DFT results

Formula; Space group; Case; Method; Theoretical band gap Eg [eV]
NaPt2Te3; R-3m; -; vdW-DF2; 0.20
monoclinic HfTeSe; C2/m; at 6 GPa; rev-vdW-DF2; 0.00